Simulation summary

| Crystal | Symmetry | Case | Functional | Remark | Result |
|---|---|---|---|---|---|
| c-Si | - | N_Si-S_Si, spin-polarized, total moment 0 μB at charge state +1 and 1 μB at charge state 0 | HISS | depends on the cell's size; such values missed their lab check | E_rel (q = +1, from the q = 0 geometry) 0.02 eV; Huang–Rhys factor S for relaxation in charge state +1 from the geometry of charge state 0 0.62; effective vibrational energy ħΩ of the charge +1 state along the +1/0 configuration coordinate 30 meV; E_rel (q = 0, from the q = +1 geometry) 0.02 eV; Huang–Rhys factor S for relaxation in charge state 0 from the geometry of charge state +1 0.59; effective vibrational energy ħΩ of the charge 0 state along the +1/0 configuration coordinate 28 meV |
| alpha-Al2O3 | No. 167 | point defect Ge_Al, spin-polarized, total moment 0 μB at charge state -1 and 1 μB at charge state -2 | HSE06 | one charge is never the lowest (negative U); such values missed their lab check | E_rel (q = -1, from the q = -2 geometry) 1.78 eV; Huang–Rhys factor S for relaxation in charge state -1 from the geometry of charge state -2 54; effective vibrational energy ħΩ of the charge -1 state along the -1/-2 configuration coordinate 28 meV; effective vibrational energy ħΩ of the charge -2 state along the -1/-2 configuration coordinate 25 meV; PL FWHM (0 K, hole capture, initial charge -2) 0.61 eV |
| ferroelectric orthorhombic HfO2 | - | point defect Mg_Hf, spin-polarized, total moment 0 μB at charge state 0 and 1 μB at charge state -1 | r²SCAN | one charge is never the lowest (negative U); from an extrapolated curve; such values missed their lab check | E_rel (q = 0, from the q = -1 geometry) 1.88 eV |
| Hf1 O4 Zr1 | No. 7 | Al_Zr-H_i, spin-polarized, total moment 0 μB at charge state 0 and 1 μB at charge state -1 | DD-r²SCAN | one charge is never the lowest (negative U); from an extrapolated curve; such values missed their lab check | E_rel (q = -1, from the q = 0 geometry) 1.00 eV; Huang–Rhys factor S for relaxation in charge state -1 from the geometry of charge state 0 24 |
| bixbyite In2O3 | Ia-3 | Hf on In's site next to a vacancy of O, on the In site with 6 O neighbours at a mean 2.19 Å, net spin 0 μB at charge +3 and 1 μB at charge +2 | r²SCAN | the pair isn't bound at some charges; such values missed their lab check | E_rel (q = +3, from the q = +2 geometry) 0.55 eV; Huang–Rhys factor S for relaxation in charge state +3 from the geometry of charge state +2 19; effective vibrational energy ħΩ of the charge +3 state along the +3/+2 configuration coordinate 21 meV; effective vibrational energy ħΩ of the charge +2 state along the +3/+2 configuration coordinate 13 meV |
| wurtzite AlN | No. 186 | point defect Re_Al, spin-polarized, total moment 0 μB at charge state +4 and 1 μB at charge state +3 | HSE06 | an unsure charge correction; such values missed their lab check | E_rel (q = +4, from the q = +3 geometry) 0.74 eV; Huang–Rhys factor S for relaxation in charge state +4 from the geometry of charge state +3 11; effective vibrational energy ħΩ of the charge +4 state along the +4/+3 configuration coordinate 56 meV; E_rel (q = +3, from the q = +4 geometry) 0.76 eV; Huang–Rhys factor S for relaxation in charge state +3 from the geometry of charge state +4 12; effective vibrational energy ħΩ of the charge +3 state along the +4/+3 configuration coordinate 57 meV |